First-principles data

Q: What does PET-OMat-S (machine-learned potential) give for CuTaTe₂ (P2₁/m, monoclinic)?
A: The volume is 22.5 Å³ per atom.

Task: estimate the PBEsol result for ScNbN2 (P-6m2).
Answer: formation energy -1.71 eV per atom

Task: estimate the PBEsol result for MgCdHg2Se4 (P-1) (-1.2% biaxial strain in the (010) plane).
Answer: electron effective mass 0.39 electron masses

Task: estimate the r²SCAN result for SnMgCs₂P₂ (P4̄m2, tetragonal).
Answer: formation energy -0.44 eV per atom

Task: estimate the RS-DDH result for HfCdN₂ (I4₁/amd, tetragonal).
Answer: onset of strong absorption (10 per μm) 3.376 eV, reflectance at 589 nm 26.01 %, refractive index at 589 nm 3.082, extinction coefficient at 589 nm 0.000, refractive index at 193 nm 2.179 and extinction coefficient at 193 nm 1.470

Q: What does HSE06 give for GaAl2As3 (P3m1) (+2.4% biaxial strain in the (0001) plane)?
A: The strain normal to the (0001) plane is -1.049 %.

Task: estimate the PBEsol result for CoSb2-type IrN₂ (+1% strain along the [010] axis, no transverse cell relaxation).
Answer: calculated band gap 0.40 eV

Task: estimate the r²SCAN result for BaLa2Se3 (P-3m1).
Answer: density of states within about 0.2 eV of the Fermi level 0.442 states/eV per atom, shear modulus (Hill average) 31.43 GPa, Young's modulus (Hill average) 80.08 GPa, elastic constant C11 97.90 GPa, elastic constant C12 31.91 GPa and elastic constant C13 45.73 GPa